Task: estimate the PW6B95-D3(BJ)//ωB97X-D3(BJ) result for the reactant complex of the gas-phase insertion SiH(CH3)3 + GeH2 → CH3Si(CH3)2GeH3 (singlet) (remark: not checked against measurements).
Answer: enthalpy at 298 K relative to the separated reactants -58.8 kJ/mol

Task: estimate the DFT (PBEsol) result for Ni (401) [Fm-3m] (unreconstructed (100) vicinal) (remark: not checked against measurements).
Answer: work function 4.8 eV
Experiment gives Ni (fcc, Fm-3m) a work function of 5.15 eV.

Q: What does DFT (r2SCAN) give for a Zn atom (bonded to 5 O; to 4 O without the defect; 2.72 Å from the defect) at interstitial H (charge -1; as a hydroxyl; nearest metals Zn at 2.4 Å, Ga at 2.5 Å, Ga at 2.6 Å, Zn at 2.7 Å and Ga at 3.0 Å) in amorphous gallium zinc oxide with an atomic Ga:Zn ratio of 1:1 (remark: not checked against measurements; a learned potential made the glass; metals trap two of the electrons; includes a lasting rearrangement of the glass; without the cell's charged background, about 0.2 eV higher per unit of positive charge; with the core hole its sign may differ)?
A: The initial-state Zn 1s binding-energy shift (relative to its element's mean in the defect-free film) is -0.12 eV and the initial-state Zn 1s binding-energy shift (relative to the same atom without the defect) is -0.54 eV.

Task: estimate the DFT (PBEsol) result for the band of the bend of OH bonded to Si (mixed with the Si-O stretch of OH bonded to Si; motion of the slab's own bonds; one mode per cell) at the reacting site before the step B-O-H* + Hf(NMe2)4 → B-O-Hf(NMe2)3* + HNMe2 (earlier: BCl3 binds at O-H and loses Cl as HCl, then H2O replaces the grafted group's Cl with OH, releasing HCl (twice)) on hydroxylated α-cristobalite SiO$_2$(101) (single silanols, 4.9 OH/nm²) (cell covering 1.6 square nanometres) (remark: not checked against measurements).
Answer: infrared intensity (per cell, field normal to the surface) 38 km/mol

Task: estimate the r2SCAN+rVV10//rev-vdW-DF2 result for the formation of Ta(CH$_3$OH)(CH$_3$O)$_3$(NH$_2$)* from Ta(CH$_3$O)$_4$(NH$_3$)* on the N-terminated (10-11) facet of ε-phase TaN (remark: the same calculation in rev-vdW-DF2 missed its lab check).
Answer: activation barrier from the adsorbed reactant 1.09 eV

Q: What does hybrid DFT (HSE06) give for Ge-site W (W$_{\mathrm{Ge}}$) in rutile GeO$_2$ (spin state with total moment 0 μB for defect charge +2 and 1 μB for defect charge +1) (remark: such values missed their lab check)?
A: The relaxation energy (charge +2, from the geometry of charge +1) is 0.86 eV, the Huang Rhys factor (charge +2, from the geometry of charge +1) is 13, the effective phonon energy (charge +2, along the +2/+1 configuration coordinate) is 57 meV, the relaxation energy (charge +1, from the geometry of charge +2) is 0.88 eV, the Huang Rhys factor (charge +1, from the geometry of charge +2) is 13 and the effective phonon energy (charge +1, along the +2/+1 configuration coordinate) is 57 meV.

Task: estimate the LAK on r2SCAN geometries result for hexagonal wurtzite CdS (P6₃mc) containing 5.5×10²⁰ Al per cm³ on Cd sites, 2.78% of them (without spin-orbit coupling, r2SCAN+rVV10 cell size and shape kept as before doping, periodically spaced neutral dopants) (remark: the same calculation in HSE06 missed its lab check).
Answer: optical effective mass along c (undoped host with as many electrons in rigid bands) 0.364 m_e and optical effective mass perpendicular to c (undoped host with as many electrons in rigid bands) 0.393 m_e

Q: What does HSE06 on r2SCAN geometries give for an O atom (bonded to 3 Ga at 1.86 to 1.88 Å) (the 3rd highest in coupling of 3 such) in amorphous In-Ga oxide (In:Ga = 1:5) (defect-free, quenched sample 4) (remark: such values missed their lab check; a learned potential made the glass)?
A: The quadrupole coupling C_Q of ¹⁷O is 5.56 MHz.

Task: estimate the PBE0-D3(BJ)//ωB97X-D3(BJ) result for the gas-phase ion-pair formation e⁻ + SbCl2(OtBu) → SbCl(OtBu)⁺ + Cl⁻ + e⁻ (remark: not checked against measurements).
Answer: thermochemical threshold energy at 0 K 7.34 eV

Q: What does LAK ΔSCF on r2SCAN geometries give for a Ga atom (neighbours O at 1.81, 1.86, 1.86 and 1.90 Å; nearest metal Ga at 2.94 Å) in amorphous In-Ga-Zn oxide (In:Ga:Zn = 2:3:1) (defect-free, quenched sample 8) (remark: not checked against measurements; a learned potential made the glass)?
A: The core-level Ga 2p binding-energy shift (relative to its element's mean in the defect-free film) is 0.33 eV.

Q: What does PBE0-D4//rev-vdW-DF2 give for the sublimation 1/2 Al2(C6H14NO)2(Me)4(s) → AlC8H20NO(g) (C6H14NO has SMILES CC(C)N([O-])C(C)C) (molecular crystal, SG P-1, 1 f.u./primitive cell) (remark: the same calculation in rev-vdW-DF2 missed its lab check on differences between like compounds)?
A: The static sublimation energy (no vibrations) is 138.4 kJ/mol and the sublimation enthalpy at 298 K is 133.4 kJ/mol.

Task: estimate the HISS result for a Si vacancy near the interface of Si3N4 on Si(001) (3.8 Å into the Si from interface 1, at a site bonded to 4 Si, Fermi level at the VBM of Si, against Si) (remark: one site in one model; not checked against measurements).
Answer: formation energy (charge +1) 3.12 eV

Task: estimate the hybrid DFT (HSE06) result for Se on S's site in free-standing monolayer PdS2 (pentagonal).
Answer: most stable charge with Fermi level in mid gap 0.00 e and only stable charge 0.00 e

Task: estimate the r2SCAN on HSE06 geometries result for Ti-site Pt (Pt$_{\mathrm{Ti}}$) in tetragonal TiSrO$_3$ (charge +1, spin 1/2, about C1 symmetry, nucleus: O with 1 Pt at 1.93 Å, 1 Ti at 2.07 Å and 3 Sr at 2.64 to 2.78 Å, 1.93 Å from the atom with the most spin) (remark: some of the distortion may be the host's own).
Answer: quadrupole coupling eQVzz/h of ¹⁷O -6.87 MHz and net spin on the atom (in its Voronoi cell) 0.136 electrons

Q: What does DFT (PBEsol) give for the band of the C-H stretch of CH bonded to two C and two Ru (2 modes per cell) at the reacting site after the step RuCp2 → C10H9Ru* + H* (RuCp2 dissociates at a C-H bond of a ring) on bare Ru(0001) (1.0 nm² cell) (remark: the product may have lower forms)?
A: The mean length of the stretching bonds is 1.098 Å.

Task: estimate the DFT (r2SCAN) result for an O atom (bonded to 3 In and 1 Zn; 3.96 Å from the defect) at interstitial H (charge -1; as a hydroxyl; nearest metals Ga at 2.3 Å, Zn at 2.6 Å, In at 2.7 Å, Ga at 2.7 Å and Ga at 3.0 Å) in amorphous In-Ga-Zn oxide (In:Ga:Zn = 3:2:1) (remark: not checked against measurements; a learned potential made the glass; it may ionize in a larger cell; metals trap two of the electrons, and in HSE06 such forms are almost never as stable as charge +1; without the cell's charged background, about 0.2 eV higher per unit of positive charge; with the core hole its sign may differ).
Answer: initial-state O 1s binding-energy shift (relative to its element's mean in the defect-free film) 0.05 eV and initial-state O 1s binding-energy shift (relative to the same atom without the defect) 0.24 eV

Task: estimate the DFT (r2SCAN) result for an O atom (bonded to 1 In and 2 Ga; 3.64 Å from the defect) at an O vacancy (charge +2; the missing O was bonded to 4 In; nearest metals In at 2.1 Å, In at 2.2 Å, In at 2.2 Å, In at 2.2 Å and Ga at 3.4 Å) in amorphous indium gallium oxide with an atomic In:Ga ratio of 1:1 (remark: such values missed their lab check; a learned potential made the glass).
Answer: quadrupole coupling C_Q of ¹⁷O 3.72 MHz and field-gradient asymmetry η 0.69

Task: estimate the DD-PBE0 on HSE06 geometries result for Ga-site Li paired with Ga-site Fe (Li$_{\mathrm{Ga}}$–Fe$_{\mathrm{Ga}}$) in beta-Ga$_2$O$_3$ (charge 0, spin 5/2, on the Ga site with 4 O at a mean 1.84 Å and the Ga site with 6 O at a mean 2.00 Å, about C1 symmetry, nucleus: O with 1 Fe at 1.73 Å, 1 Ga at 1.87 Å and 1 Li at 1.96 Å, 1.73 Å from the atom with the most spin).
Answer: isotropic ¹⁷O hyperfine coupling a -5.85 MHz, axial ¹⁷O hyperfine coupling b (A∥ = a + 2b) 6.54 MHz, quadrupole coupling eQVzz/h of ¹⁷O -6.96 MHz and net spin on the atom (in its Voronoi cell) 0.113 electrons

Task: estimate the DFT (r2SCAN) result for an O atom (bonded to 4 In; 3.26 Å from the defect) at interstitial H (charge -1; as H on metal; nearest metals In at 1.8 Å, Zn at 2.0 Å, In at 2.6 Å, Ga at 3.0 Å and Ga at 3.2 Å) in amorphous In-Ga-Zn-O (In:Ga:Zn = 4:1:1) (remark: not checked against measurements; a learned potential made the glass; usually not the lowest form at this charge; without the cell's charged background, about 0.2 eV higher per unit of positive charge; with the core hole its sign may differ).
Answer: initial-state O 1s binding-energy shift (relative to its element's mean in the defect-free film) 0.33 eV and initial-state O 1s binding-energy shift (relative to the same atom without the defect) 0.24 eV

Task: estimate the DD-RSH-CAM result for an interstitial Mo atom (Mo$_{\mathrm{i}}$) in monoclinic ZrO$_2$ [P2$_1$/c] (remark: a lower state may be missing; this method missed its lab check).
Answer: lowest stable charge -2 e

Q: What does transition-state theory with Eckart tunneling on ωB97M-V//ωB97X-D3(BJ) give for the ligand exchange Hf(N(CH$_3$)$_2$)4 + BCl$_3$ → Hf(N(CH$_3$)$_2$)3Cl + BCl$_2$N(CH$_3$)$_2$ in the gas phase (remark: not checked against measurements; in ωB97M-V at 300 °C it's limited by collisions, so only an upper bound; overstated, as the saddle lies below the reactants)?
A: The log10 of the rate constant in cm³ molecule⁻¹ s⁻¹ (100 °C, high-pressure limit) is -9.6, the log10 of the rate constant in cm³ molecule⁻¹ s⁻¹ (200 °C, high-pressure limit) is -9.6, the log10 of the rate constant in cm³ molecule⁻¹ s⁻¹ (300 °C, high-pressure limit) is -9.5 and the log10 of the rate constant in cm³ molecule⁻¹ s⁻¹ (400 °C, high-pressure limit) is -9.5.

Q: What does DFT (PBEsol) give for Hf solute substituting for W at the edge dislocation with Burgers vector 1/2⟨111⟩ in W [Im-3m] (b = 1/2⟨111⟩, line direction ⟨112⟩, slip plane (110), defect spacing of 7.7 Å along the line) (remark: the same calculation in r2SCAN missed its lab check)?
A: The binding energy to the dislocation (positive if they attract) is 0.98 eV.

Task: estimate the B3LYP-D4/C-PCM with no outer waters result for [As(H$_2$PO$_4$)$_2$(OH)$_4$]⁻ in aqueous solution (octahedral, singlet, ligand bound by 2 phosphoryl O, protonated at phosphoryl O ×4; ligand, in any protonation state: phosphate).
Answer: O-H bond length of the most positive H 0.973 Å, zero-point energy 350.6 kJ/mol and coordination number of As 6

Q: What does r2SCAN+rVV10 give for a free-standing Hf$_{0.5}$Zr$_{0.5}$O$_2$ slab (parent phase: polar orthorhombic Pca21, orientation: (100), cation layers: 6) (polar axis c, Hf and Zr in alternate planes, 1×2 cell, bare, doped with 1 Ta for Hf and 1 N for O per 51 Å² cell, dopants in the outermost cation layer at the face with the lower vacuum level before doping) (remark: not checked against measurements; the doped film is only metastable)?
A: The solution energy (taking up monoclinic TaON and giving off monoclinic HfO2) is -0.173 eV per Ta and the change on doping in the vacuum-level step (face with the higher vacuum level before doping minus face with the lower vacuum level before doping) is 0.25 eV.